Computed values

compound & symmetry & system & theory & remark & calculated bandgap [eV] & measured \\
\hline
FeB-type TiSi & Pnma & -1% uniaxial deformation along [010] & DFT-PBE & - & 0.0 & unstrained TiSi (Pnma): band gap = 0 eV (metallic, no gap) \\
rhombohedral CuMgSe$_{2}$ & R3m & - & DFT (r2SCAN) & - & 0.0 & - \\
tetragonal AlAu$_{2}$ & I4/mmm & keeping the ScAu$_{2}$ lattice & LAK & - & 0.0 & unstrained AlAu2 (phase not stated): band gap = 0 eV (metallic, no gap) \\
GaSBr & - & sheet & PBE0@PBE & - & 3.1 & - \\
orthorhombic CsPbI$_{2}$Br & Pmmm & relaxed from Pmmm & GW (G₀W₀@PBE) & - & 3.1 & - \\
hexagonal ordered Cd$_{0.5}$Mg$_{0.5}$S & P$\bar{6}$m2 & - & DFT (LDA) & - & 0.9 & - \\
rhombohedral LiAsF$_{6}$ & R$\bar{3}$ & ε$_{biax}$ = -0.8% in the (0001) plane & SCAN & - & 6.4 & - \\
corundum-type In$_{2}$O$_{3}$ & R$\bar{3}$c & ε$_{biax}$ = +1% in the (0001) plane & DFT (r2SCAN) & - & 1.4 & unstrained In2O3 (corundum (α), R-3c): optical gap = 3.7 eV \\
Cd2Hg3Se2Te3 & Cm & - & BLYP & - & 0.0 & - \\
Mn3PtTe4 & C2/m & no spin & DFT (LDA) & - & 0.0 & - \\
KCo2In9 & P6/mmm & at 2 GPa & DFT-PBE & - & 0.0 & - \\
Cs2SeBr6 & Fm-3m & - & HSE06@PBE & - & 2.5 & - \\
orthorhombic LuVHg & Fmm2 & ε$_{biax}$ = -2% in the (010) plane & DFT-PBEsol & - & 0.0 & - \\
MgCd2SSe2 & P-3m1 & on the lattice of MgPb2SSe2 & DFT (LDA) & doubtful: the gap is so narrow that the bands may be crossed or inverted & 0.1 & - \\
β-GaS & - & ε$_{biax}$ = -1% in the (0001) plane & HSE06@PBE & - & 2.3 & unstrained GaS (P63/mmc): band gap = 2.5 eV \\
cubic ScAgCs2F6 & Fm-3m & on the lattice of Cs2AgGaF6 & hybrid DFT (HSE06) & - & 5.7 & - \\
cubic Hf$_{4}$CN$_{3}$ & Pm$\bar{3}$m & ε$_{biax}$ = -0.5% in the (001) plane & DFT-PBEsol & - & 0.0 & - \\
rhombohedral K$_{3}$Au$_{3}$Sb$_{2}$ & R$\bar{3}$m & -0.75% uniaxial deformation along [0001] & PW91 & - & 1.1 & - \\
hexagonal ordered W$_{0.5}$Mo$_{0.5}$Te$_{2}$ & P$\bar{6}$m2 & under +2.4% shear between [1$\bar{1}$00] and [0001] & DFT (LDA) & - & 0.7 & - \\
Ge2Sb2SeSTe3 & Cm & at 2 GPa & LAK & doubtful: the gap is so narrow that the bands may be crossed or inverted & 0.0 & - \\
BaSrZr2S6 & P-6m2 & - & DFT (LDA) & - & 0.0 & - \\
ordered Sn$_{0.5}$Ge$_{0.5}$Se & - & nanosheet, +3.6% in-plane biaxial strain & rev-vdW-DF2 & - & 1.3 & - \\
trigonal In$_{3}$P$_{2}$As & P3m1 & - & PBEsol+D3(BJ) & - & 0.3 & - \\
triclinic BiSbAs$_{2}$O$_{10}$ & P$\bar{1}$ & ε$_{biax}$ = +1% in the (100) plane & HSE06@PBE & - & 2.3 & - \\
costibite CoSbS & Pmn21 & -1% biaxial strain in the (100) plane & DFT-PBEsol & - & 0.0 & unstrained CoSbS (Pbca): band gap = 0.69 eV (thermal gap from high-temperature resistivity, Arrhenius fit of resistivity) \\
Ca3PCl3 & Pm-3m & +2.4% shear strain between [110] and [001] & HSE06@PBE & - & 2.8 & - \\
tetragonal LiSb$_{2}$NbO$_{6}$ & P4mm & - & hybrid DFT (HSE06) & - & 1.5 & - \\
cubic BaPbTiSnO$_{6}$ & F$\bar{4}$3m & - & HSEsol & - & 4.3 & - \\
tetragonal BaSr$_{2}$Ti$_{3}$O$_{9}$ & P4/mmm & -1.5% uniaxial deformation along [110] & LAK & - & 2.4 & - \\
HfTiSi2C4 & P3m1 & -1.5% biaxial strain in the (0001) plane & B3LYP & - & 2.2 & - \\
rhombohedral InAlCdO$_{4}$ & R3m & keeping the InAlZnO$_{4}$ lattice & SCAN & - & 1.9 & - \\
Rb2Hf2O5 & P4/mmm & - & hybrid DFT (HSE06) & - & 3.3 & - \\